{"formula": "TlBa2Hg2V3O12", "sg": "I41/acd, no. 142", "xc": "r2SCAN meta-GGA", "formation energy per atom [eV per atom]": -2.25}